First-principles data

* InSbS$_3$ (Pnma), S self-interstitial (S$_{\mathrm{i}}$), defect formation energy minimized over growth conditions: r²SCAN+rVV10 with HSE06 band edges (remark: further charges may be stable) formation energy E$_f$ of the defect with charge +2 for a Fermi level at the top of the valence band -0.77 eV, formation energy E$_f$ of the defect with charge +1 for a Fermi level at the top of the valence band 0.33 eV, formation energy E$_f$ of the defect with charge 0 for a Fermi level at the top of the valence band 1.15 eV, formation energy E$_f$ of the defect with charge -1 for a Fermi level at the top of the valence band 3.29 eV, formation energy E$_f$ of the defect with charge -2 for a Fermi level at the top of the valence band 5.40 eV
* Ba$_2$Gd(BO$_3$)$_2$Cl (P2$_1$/m), (100) slab, outermost layer O, subsurface Ba, from the bulk band edges: r2SCAN VBM depth below vacuum 5.84 eV
* Ta$_{0.733}$V$_{0.267}$Ru (P4/mmm), random solid solution: r2SCAN atomic volume 15.2 Å³/atom
* lanthanum copper oxide LaCuO$_2$ (P6$_3$/mmc), (10$\bar{1}$1) slab, outermost layer a half-occupied layer of La, subsurface O, from the bulk band edges: HSE06 VBM depth below vacuum 4.07 eV